DFT results

1. zircon-type ScPO<sub>4</sub> in I4<sub>1</sub>/amd, tetragonal: PBE top Γ-point phonon frequency ν<sub>max</sub> with the long-range dipole-dipole (LO-TO) correction 1151 cm^-1
2. rock-salt CrN: optB88-vdW (remark: the same as without the splitting, since it is a metal in optB88-vdW) top Γ-point phonon frequency ν<sub>max</sub> with the long-range dipole-dipole (LO-TO) correction 537 cm^-1
3. tetragonal KCuF<sub>3</sub> in I4/mcm, tetragonal: BLYP top Γ-point phonon frequency ν<sub>max</sub> with the long-range dipole-dipole (LO-TO) correction 475 cm^-1
4. pyrochlore Y<sub>2</sub>Ti<sub>2</sub>O<sub>7</sub>: PBE top Γ-point phonon frequency ν<sub>max</sub> with the long-range dipole-dipole (LO-TO) correction 750 cm^-1
5. rock-salt NbC: AM05 (remark: the same as without the splitting, since it is a metal in AM05) top Γ-point phonon frequency ν<sub>max</sub> with the long-range dipole-dipole (LO-TO) correction 545 cm^-1
6. zircon-type LuVO4 in I41/amd: r2SCAN, harmonic top Γ-point phonon frequency ν<sub>max</sub> with the long-range dipole-dipole (LO-TO) correction 972 cm^-1
7. V<sub>2</sub>AlC MAX phase: rVV10 (remark: the same as without the splitting, since it is a metal in rVV10) top Γ-point phonon frequency ν<sub>max</sub> with the long-range dipole-dipole (LO-TO) correction 679 cm^-1
8. rock-salt KCl in Fm-3m, cubic: RPBE top Γ-point phonon frequency ν<sub>max</sub> with the long-range dipole-dipole (LO-TO) correction 183 cm^-1, longitudinal optical phonon frequency at the Γ point 183 cm^-1; vs lab value: zone-centre LO phonon 213 cm⁻¹
9. ZnAl<sub>2</sub>O<sub>4</sub> spinel in Fd-3m, cubic: PBE0 top Γ-point phonon frequency ν<sub>max</sub> with the long-range dipole-dipole (LO-TO) correction 838 cm^-1
10. ilmenite NiTiO<sub>3</sub> in R-3, rhombohedral: HSE06+D3 (remark: D3 may have made this false) top Γ-point phonon frequency ν<sub>max</sub> with the long-range dipole-dipole (LO-TO) correction 807 cm^-1
11. AlB2-type MgB2 in P6/mmm: BLYP (remark: the same as without the splitting, since it is a metal in BLYP) top Γ-point phonon frequency ν<sub>max</sub> with the long-range dipole-dipole (LO-TO) correction 681 cm^-1
12. fluorite CdF<sub>2</sub>: PBE+D3 top Γ-point phonon frequency ν<sub>max</sub> with the long-range dipole-dipole (LO-TO) correction 367 cm^-1, longitudinal optical phonon frequency at the Γ point 367 cm^-1; vs lab value: zone-centre LO phonon 394 cm⁻¹ (fluorite, single crystal, infrared)